Calculated properties

## tetragonal CuCd₂InS₄ (I4̄2m)
r2SCAN meta-GGA results
shallow-donor binding energy in the hydrogenic effective-mass approximation: 14.7 meV
donor Bohr radius: 46.6 angstrom
static relative permittivity εr screening a point charge: 10.5

## Ga7AlAs8 (F-43m)
r2SCAN meta-GGA results
shallow-donor binding energy in the hydrogenic effective-mass approximation: 5.0 meV
donor Bohr radius: 109.2 angstrom
static relative permittivity εr screening a point charge: 13.1

## trigonal SrMg₂As₂ (P3̄m1)
r2SCAN meta-GGA results
shallow-donor binding energy in the hydrogenic effective-mass approximation: 51.2 meV
donor Bohr radius: 10.1 angstrom
static relative permittivity εr screening a point charge: 13.1

## Be2SnGeP4 (I-4)
r2SCAN meta-GGA results
shallow-donor binding energy in the hydrogenic effective-mass approximation: 42.0 meV
donor Bohr radius: 14.9 angstrom
static relative permittivity εr screening a point charge: 11.3